Calculated properties

At the GGA-PBEsol level, IrAl₂ (Cmcm, orthorhombic) shows a calculated energy band gap of 0.00 eV. At the GGA-PBEsol level, ScCo₄Sb₂ (P4₂/mnm, tetragonal) shows a calculated energy band gap of 0.00 eV. According to GGA-PBEsol, Sc₂Pd₂Ge₃(010) surface (Cmcm, orthorhombic) (film 8.8 angstroms in thickness) has a calculated energy band gap of 0.00 eV. According to WC, Sr₂Mg₅Ag₅ (Pmmm, orthorhombic) has a calculated energy band gap of 0.00 eV. According to HSE, HfAu₅ (Cmmm, orthorhombic) has a calculated energy band gap of 0.00 eV. At the HISS level, VPd(110) surface (Pnma, orthorhombic) (film 3.9 angstroms in thickness) shows a calculated energy band gap of 0.00 eV. According to HSEsol+SOC, the (0001) surface of CoPt2Al4 (R-3m) (20.3 Å film) has a calculated energy band gap of 0.00 eV. According to GGA-PBEsol, Zn2SnSe2S2 (P2) has a calculated energy band gap of 0.57 eV.